Calculated properties

When the TaW₂B₄(0 1 0) surface (No. 71) (8.0 Å thick film) is calculated with HSE06, the calculated band gap is 0.0 eV.
When Co₂PdPtNi₈ (No. 12) is calculated with PBEsol, the calculated band gap is 0.0 eV.
We ran HISS on a (100)-oriented slab of Co₃PtPd₂ (thickness t ≈ 11 Å (ordered-cell indices), Ni substitution at the outermost Pd sites) and found that its calculated band gap is 0.0 eV.
We ran r²SCAN+D3(BJ) on the Ta₂Ru(1 1 0) surface (No. 123) (4.5 Å thick film) and found that its calculated band gap is 0.0 eV.
When the (010) surface of In3Al2NP4 (Cm) (7.8 Å film) is calculated with r2SCAN, the calculated band gap is 1.8 eV.
We ran GAM on the (110) surface of K2LiGaAs2 (Cmce) (14.4 Å film) and found that its calculated band gap is 0.8 eV.
We ran HSEsol on SrPtGa₃ (No. 63) and found that its calculated band gap is 0.0 eV.
We ran PBEsol on the Al₄PAs₃(112̄0) surface (No. 156) (9.9 Å thick film) and found that its calculated band gap is 1.6 eV.
We ran HSE12s on the Hf₂Mo₂C₃(1 1 0) surface (No. 12) (9.0 Å thick film) and found that its calculated band gap is 0.0 eV.
When the LiMnF₄(0 1 0) surface (No. 14) (7.0 Å thick film) is calculated with HSEsol, the calculated band gap is 4.2 eV.
When a (110) film of PtPdCu2 (about 8 Å thick, with Ag for the outermost Cu) is calculated with HSE06, the calculated band gap is 0.0 eV.
We ran r2SCAN on the Ba₂Au₂Sn(0 1 0) surface (No. 71) (9.6 Å thick film) and found that its calculated band gap is 0.0 eV.
When Hf₃Cr₃As₂P (No. 174) is calculated with HSE03, the calculated band gap is 0.0 eV.
When the BaScCuTe₃(1 1 0) surface (No. 11) (7.6 Å thick film) is calculated with mBEEF, the calculated band gap is 1.3 eV.
We ran r2SCAN on a (100)-oriented slab of SrScIn (thickness t ≈ 7 Å (ordered-cell indices), Mg substitution at the outermost In sites) and found that its calculated band gap is 0.0 eV.
When the Sc₄FeGa(0 0 1) surface (No. 15) (10.6 Å thick film) is calculated with r2SCAN, the calculated band gap is 0.0 eV.
We ran HSE06 on Ga₆PAs₂Sb₃ (No. 8) and found that its calculated band gap is 0.7 eV.
When the (110) surface of Nb5C2 (C2/c) (10.0 Å film) is calculated with HSE06, the calculated band gap is 0.0 eV.
We ran HSE06 on the TaNb₂Si₂(1 0 0) surface (No. 127) (6.7 Å thick film) and found that its calculated band gap is 0.0 eV.
When the TaRh₂Zn(1 0 0) surface (No. 139) (10.2 Å thick film) is calculated with HSE06, the calculated band gap is 0.0 eV.
When the HgIn₄P₄S(112̄0) surface (No. 160) (4.2 Å thick film) is calculated with r2SCAN, the calculated band gap is 2.1 eV.
When Hg₄Mg₈TeS₇Se₄ (No. 156) is calculated with AM05, the calculated band gap is 0.9 eV.
When ZrNbNi₂Ge₄ (No. 99) is calculated with PBEsol+DMFT, the calculated band gap is 0.0 eV.
We ran HSE03 on the K₂Na₂HgAs₂(0001) surface (No. 166) (9.4 Å thick film) and found that its calculated band gap is 1.1 eV.